- Sc<sub>2</sub>MoAlGa<sub>2</sub> (C2/m, no. 12): SCAN DOS within ~0.4 eV of E<sub>F</sub> 0.654 states/eV per atom
- ZrRhSb (F-43m, no. 216), +1.5% biaxial strain in the (110) plane: r2SCAN ΔE vs. the undeformed cell 7.036 meV per atom, half-trace of the in-plane stress tensor (compression negative) 3.594 GPa